Calculated properties

## (010)-oriented MgCu2TiO4 surface (C2/m), 6.1 Å thin film
DFT (PBE) results
conduction band minimum below the vacuum level: 3.25 eV

## ferroelectric NaNO2, Zr substitutional on Na, site fraction 1/8
DFT (PBEsol) results
lattice parameter a: 3.447 Å
unit-cell edge length b: 5.376 Å
c lattice constant: 5.451 Å
⟨d⟩ from the doped site to its 7 NNs: 2.201 Å
relative change in volume per atom: -4.766 %

## CrOCl (Pmmn)
HSE06 hybrid DFT results
net magnetization: 1.00 μB/atom

## (11-20)-oriented SrAu2 surface (P6/mmm), 9.6 Å thin film
r2SCAN+rVV10 results
remark: doubtful: it includes the strain energy of another functional's geometry
γ_surf: 0.98 J/m²